formula & system & theory & remark & net spin magnetization summed over all C sites [electrons] & net spin magnetization summed over all S sites [electrons] & net spin magnetization summed over all Si sites [electrons] \\
\hline
4H-SiC & sulfur–vacancy defect pair (S_C–V_Si), 4H polytype, Si(h) and C(k) sites, q = +1, S = 3/2, symmetry ~Cs & r2SCAN on HSE06 geometries & a state with opposed spins is lower; the ground state is unsure & 2.75 & 0.10 & 0.15 \\